| crystal | space group | method | result |
|---|---|---|---|
| Sc4Be3Si5 | P-6m2 | DFT (r2SCAN) | density 3.12 g/cm3; energy above the convex hull of competing phases 6 meV atom⁻¹; atomization energy per atom 4.86 eV per atom; DOS at EF 0.30 per eV per atom |
| LaVO3 | Pnma | r2SCAN+U | density 6.51 g/cm3; energy above the convex hull of competing phases -61 meV atom⁻¹ |